Calculated properties

1. Ta2Ru5As (Pbam), (100) surface, 5.4 Å film: PBEsol work function 4.30 eV
2. Ta2RuNiSi2 (R3m), (11-20) surface, 6.1 Å film: r²SCAN+rVV10 work function 4.49 eV